First-principles data

According to ωB97M-V//ωB97X-D3(BJ), the gas-phase dissociative ionization e⁻ + Si(nPr)F2 → SiF2⁺ + nPr + 2 e⁻ (remark: not checked against measurements) has a thermochemical threshold at 0 K of 12.26 eV.